{"compound": "monoclinic In2Ga3P4Sb", "space_group": "#8", "system": "+2.4% uniaxial strain along [010]", "method": "r²SCAN", "cell parameter a [angstrom]": 13.37, "lattice constant b [angstrom]": 4.174, "c-axis lattice parameter [angstrom]": 9.937, "ρ_calc [g/cm^3]": 4.706, "avg. NN distance rNN [angstrom]": 2.430, "smallest first-neighbour distance of phosphorus [angstrom]": 2.367}
{"compound": "tetragonal FeTa2Ga2", "space_group": "#127", "method": "r²SCAN", "ρ_calc [g/cm^3]": 11.97, "avg. NN distance rNN [angstrom]": 2.493, "cell parameter a [angstrom]": 6.463, "c-axis lattice parameter [angstrom]": 3.702, "average of the 6 shortest interatomic distances from the Ta site [angstrom]": 2.669}